With GGA-PBE, we obtain for AuGaSeTe (#123) an atomic volume of 23.0 Å^3/atom.
With GGA-PBEsol, we obtain for Co3PtSi4 (R3) an atomic volume of 11.5 Å^3/atom.
With HSEsol, we obtain for SnGeS2 (#31) a theoretical Eg (direct) of 1.566 eV.
With MACE-MPA-0 (machine-learned potential), we obtain for Ba2Hf2Se3Te3 (#187) a lowest optical-branch frequency at the BZ center (negative for an imaginary mode) of -50.60 cm^-1.